Computed values

r2SCAN meta-GGA predicts that ReRuB4 (P-6m2) has a root mean square Fermi velocity of 5.47 10⁵ m/s, a Drude plasma frequency for E ∥ a of 3.59 eV, a plasma frequency for light polarized along b of 3.59 eV and a c-axis plasma energy ħω_p of 5.05 eV.
r2SCAN meta-GGA gives ReTeSe (F-43m) a B0 of 81 GPa.
strained cells' stresses (r²SCAN) predicts that ordered HgAs1.5P0.5 (P212121) (temperature: 600, bands: hse06, carriers: holes, doping: 19) has an input longitudinal modulus for the AMSET calculation of 83 GPa.
r2SCAN meta-GGA gives Ti3SiN2 (P63/mmc) a calculated density of 4.89 g/cm3, an energy above the convex hull of competing phases of 42 meV/atom, an E_coh of 6.23 eV atom⁻¹ and a DOS at EF of 0.39 per eV per atom.
r2SCAN meta-GGA gives CsZr2Ti3NbO13 (P-1) (gap: HSE06, wavelength: 589, thickness: 500) a theoretical EP at the smallest direct gap of 0.01 eV.
r2SCAN meta-GGA predicts that Os7RhSi8 (R3) has an orientationally averaged coefficient of linear thermal expansion αL at 300 K from fully quasiharmonic r²SCAN calculations of 4.2 ppm/°C and a percentage of the positive CTE contribution offset by negative-Grüneisen modes at 300 K (r2SCAN) of 4 %.
DFT-LDA gives the (001) surface of Mg2Ti6Zn (I4/mmm) an E_surf of 1.46 J m⁻².
DD-r²SCANH with spin-orbit coupling gives K2SrV4O12 (P4/nbm) a theoretical band gap of 6.32 eV.
r2SCAN meta-GGA gives Sc2SbTe (R-3m) a transport spin polarization (negative if minority spins dominate) of 0.00 %, a minimum plasma frequency over all directions of 3.76 eV, a plasma frequency maximized over polarization directions of 4.04 eV, a resistivity–MFP product of 17.7 10⁻¹⁶ Ω m², a best-axis ρλ product of 17.1 10⁻¹⁶ Ω m² and a highest ρλ among the transport axes of 19.0 10⁻¹⁶ Ω m².
DFT (PBEsol) gives W2Re2CN (P-6m2) an E_f of -0.23 eV atom⁻¹.
r²SCAN+rVV10 predicts that Li2In4Se4S (P-3m1) has a calculated density of 4.79 g/cm3, an energy above the convex hull of competing phases of 24 meV/atom and an E_coh of 3.37 eV atom⁻¹.
r²SCANh gives ZnTiMoO6 (P-421m) a theoretical Eg (direct) of 2.74 eV, a theoretical energy gap including spin-orbit interaction of 2.66 eV, a calculated density of 5.26 g/cm3 and an energy above the convex hull of competing phases of 66 meV/atom.
r2SCAN meta-GGA predicts that Tl2RuO4 (Pnma) has a calculated density of 7.08 g/cm3, an energy above the convex hull of competing phases of 86 meV/atom and an E_coh of 4.01 eV atom⁻¹.
r2SCAN meta-GGA predicts that CoNiBe2 (Fm-3m) (spin-orbit: if heavy) has a phonon-limited resistivity at 300 K along the most conductive direction (r2SCAN, with any spin-orbit correction) of 3.37 micro-ohm cm, a ratio of worst-direction to best-direction resistivity in r2SCAN, after any SOC correction of 1.00, a phonon contribution to the resistivity at 77 K from Ziman's formula with the r2SCAN functional and any spin-orbit coupling (SOC) correction of 0.25 micro-ohm cm, a d ln ρe-ph/dT at T = 300 K (r2SCAN, SOC-corrected where applicable) of 0.446 % per K, an electron transport relaxation time τtr at 300 K (Drude model, r2SCAN, incl. any SOC correction) of 39.5 fs and a bare plasma frequency from the r2SCAN functional, after any correction for spin-orbit effects of 6.06 eV.
r2SCAN meta-GGA gives Nd2PdSi3 (P6/mmm) a G of 67 GPa and an elastic modulus (E) of 166 GPa.
r²SCAN+U gives BaCu2O4 (I41/a) a calculated density of 5.85 g/cm3 and an energy above the convex hull of competing phases of 47 meV/atom.